Computed values

[r²SCAN on HSE06 geometries] wurtzite AlN in P63mc, Os on Al's site, charge -2, spin 3/2, about C3v symmetry, nucleus: Os with 4 N at 2.10 to 2.21 Å, part of the defect and with the most spin (remark: transition-metal guests' couplings missed their lab check; the orbital term is left out, and may be large; the isotropic part lacks core polarization; in a test radical the isotropic part was over 25% off the all-electron value): ¹⁸⁹Os hyperfine anisotropy (A∥ − A_iso)/2 = 7.09 MHz
[HSE06 hybrid DFT] cubic In2O3, Os substituting for In, charge +3, spin 1, on the In site with 6 O at a mean 2.19 Å, about C2 symmetry, nucleus: Os with 6 O at 1.85 to 2.08 Å, part of the defect and with the most spin (remark: transition-metal guests' couplings missed their lab check; the orbital term is left out, and may be large; the isotropic part lacks core polarization; in a test radical the isotropic part was over 25% off the all-electron value): ¹⁸⁹Os hyperfine anisotropy (A∥ − A_iso)/2 = 27.0 MHz